DFT results

At the DFT (r2SCAN) level, the (100) face of filled skutterudite CaRu4As12 shows a surface energy σ of 0.97 J/m2.
At the DFT (r2SCAN) level, tetragonal Ho2VO4(PO4) (space group I-4m2, tetragonal) shows an enthalpy of formation of -3.31 eV/atom.
According to DFT (r2SCAN), Ti4MoC5 (space group R-3m) has an atomic volume of 10.2 Å³/atom.
According to r²SCAN+rVV10, tetragonal Zn2AsI (space group I-42d, tetragonal) has an enthalpy of formation of -0.38 eV/atom.